reaction [Cr(H2O)6]³⁺ ⇌ [Cr(OH)(H2O)5]²⁺ + H⁺ in aqueous solution by LC-ωPBE-D3(BJ)/SMD//B3LYP-D4 with no outer waters and a literature proton hydration energy (remark: the same calculation in ωB97M-V/SMD missed its lab check; the method's mean absolute error on like measurements is 4.1 log units) => pKa at 25 °C -3.0
the aqueous equilibrium [Al(NO3)(H2O)5]²⁺ ⇌ [Al(NO3)(OH)(H2O)4]⁺ + H⁺, ligand, in any protonation state: nitrate by ωB97M-V/SMD//B3LYP-D4 with 12 explicit outer waters (remark: this method missed its lab check; the method's mean absolute error on like measurements is 1.6 log units) => pKa at 25 °C 4.5, standard Gibbs energy of reaction at 25 °C 25.9 kJ/mol